Compound, Case, Method, Remark, Result
4-layer stack of H-MoTe2 in AbA BcB CaC AbA stacking, "sites lettered from the bottom, anions in capitals", optB86b-vdW, not checked against measurements, lattice constant (fixed at the lone layer's) 3.518 Å; interlayer binding energy (per interface) 24.89 meV/Å²; electrostatic potential step (vacuum above minus below) -170.9 mV; out-of-plane 2D polarization (positive upward) -1.513 pC/m
5-layer stack of BN in Ab Bc Cb Bc Ab stacking, "sites lettered from the bottom, anions in capitals", r²SCAN+rVV10, -, lattice constant (fixed at the lone layer's) 2.498 Å
5-layer stack of MoS2 in AbA CaC BcB CaC AcA stacking, "sites lettered from the bottom, anions in capitals", DFT-LDA, not checked against measurements, lattice constant (fixed at the lone layer's) 3.120 Å; electrostatic potential step (vacuum above minus below) 83.6 mV; out-of-plane 2D polarization (positive upward) 0.740 pC/m
stack of 5 WS2 monolayers arranged as AbA BaB AcA CbC BcB, "sites lettered from the bottom, anions in capitals", DFT-LDA, not checked against measurements, lattice constant (fixed at the lone layer's) 3.131 Å; electrostatic potential step (vacuum above minus below) -157.9 mV; out-of-plane 2D polarization (positive upward) -1.398 pC/m